Task: estimate the DFT (PBE) result for TmB2C2 (space group P4/mbm).
Answer: formation energy -0.44 eV/atom

Q: What does DFT (PBE) give for the Li-Cu-Al compound LiCuAl2 (space group Fm-3m)?
A: The formation energy is -0.20 eV/atom.

Task: estimate the r2SCAN meta-GGA result for BaFe2O4 (space group Cmc21).
Answer: formation energy -2.18 eV/atom

Task: estimate the r2SCAN meta-GGA result for the W-Fe-Co-Al compound WFe4CoAl4 (space group P4/mmm).
Answer: formation energy -0.22 eV/atom

Q: What does r2SCAN+rVV10 give for LiPbBr3 (lithium lead bromide) (space group Cmcm)?
A: The formation energy is -1.33 eV/atom.

Task: estimate the r2SCAN+U result for CoMn2F6 (cobalt manganese fluoride) (space group C2/c).
Answer: formation energy -2.72 eV/atom

Q: What does DFT (PBE) give for LiCaF3 (space group R-3c)?
A: The formation energy is -3.48 eV/atom.

Task: estimate the r2SCAN+rVV10 result for Ca2C6S (space group R-3m).
Answer: formation energy -0.56 eV/atom

Q: What does r2SCAN+rVV10 give for Ba2Ni5O10Br2 (space group P-1)?
A: The formation energy is -1.49 eV/atom.

Q: What does r2SCAN+rVV10 give for Cs4CrAgAs3 (cesium chromium silver arsenide) (space group Pm)?
A: The formation energy is -0.48 eV/atom.

Q: What does r2SCAN meta-GGA give for the Lu-Mn-Ga-Sn compound LuMn6GaSn5 (space group P-6m2)?
A: The formation energy is -0.18 eV/atom.

Task: estimate the DFT (PBE) result for Be3SiB2 (space group I-42d).
Answer: formation energy -0.05 eV/atom

Task: estimate the r2SCAN meta-GGA result for RuP2O7 (space group P21).
Answer: formation energy -1.92 eV/atom

Q: What does r2SCAN meta-GGA give for Cr2TeSeBr (space group Pnma)?
A: The formation energy is -0.71 eV/atom.

Task: estimate the r2SCAN+rVV10 result for SrAg2SnTe4 (strontium silver tin telluride) (space group I-42m).
Answer: formation energy -0.55 eV/atom

Q: What does r2SCAN meta-GGA give for Zr4CSb2 (space group I4/mmm)?
A: The formation energy is -0.71 eV/atom.

Q: What does r2SCAN+U give for Li2AlCrO4 (lithium aluminum chromium oxide) (space group R-3m)?
A: The formation energy is -2.69 eV/atom.

Q: What does r2SCAN meta-GGA give for Cd2AuScTe4 (cadmium gold scandium telluride) (space group R3m)?
A: The formation energy is -0.68 eV/atom.

Q: What does r2SCAN+rVV10 give for BrF2 (space group P1)?
A: The formation energy is -0.81 eV/atom.

Task: estimate the r2SCAN meta-GGA result for the La-Zn-Ga compound LaZn2Ga2 (space group Imm2).
Answer: formation energy -0.56 eV/atom

Task: estimate the DFT (PBE) result for ZrCl (zirconium monochloride) (space group R-3m).
Answer: formation energy -1.33 eV/atom
As measured, it has a formation enthalpy of -1.37 eV/atom (single crystal, 298.15 K).

Task: estimate the r2SCAN meta-GGA result for Ni3InAlSe2 (space group R-3m).
Answer: formation energy -0.34 eV/atom

Task: estimate the DFT (PBE) result for the Eu-Zn compound EuZn (space group Pm-3m).
Answer: formation energy -0.32 eV/atom

Task: estimate the DFT (PBE) result for AcTaO4 (space group I41/a).
Answer: formation energy -3.23 eV/atom